Cd2Hg2Se3Te in Pm, -0.75% biaxial strain parallel to (100) by HSE06 → theoretical direct band gap 0.330 eV
Cd2SeTe3Zn2 in C2 by r2SCAN0 → theoretical direct band gap 2.566 eV
KTlSeS in Ima2 by LDA → theoretical direct band gap 1.161 eV
BGa3N2P2 in P-4m2, at the lattice parameters of Al3BN2P2 by HSE06 → theoretical direct band gap 1.254 eV
wurtzite beryllium sulphide, -1.5% biaxial strain parallel to (11-20) by SCAN0 → theoretical direct band gap 7.210 eV, strain energy per atom 4.874 meV/atom, mean biaxial stress (tension positive) -3.699 GPa
CdHfO3 (cadmium hafnate) in R-3, +0.8% biaxial strain parallel to (10-10) by HSE06 → theoretical direct band gap 4.647 eV, strain energy per atom 1.106 meV/atom, mean biaxial stress (tension positive) 1.663 GPa
CdMg2Se4Zn in Cm, -1.6% biaxial strain parallel to (001) by GLLB-SC → theoretical direct band gap 2.950 eV
Al3BP4 in P-4m2, on the lattice of Ga3BP4 by vdW-DF → theoretical direct band gap 1.147 eV
BiBrCa3Cl2 in P4/mmm by GAM → theoretical direct band gap 1.638 eV
Bi2Ti4O11 in C2/m, +1% uniaxial strain along [010] by HSE06 → theoretical direct band gap 3.997 eV, strain energy per atom 0.946 meV/atom, axial stress under uniaxial loading (tensile positive) 2.491 GPa
KNaRbIrH6 in F-43m by r2SCAN → theoretical direct band gap 4.020 eV
S2Se3Te2Zn7 in R3m by HSE06 → theoretical direct band gap 1.335 eV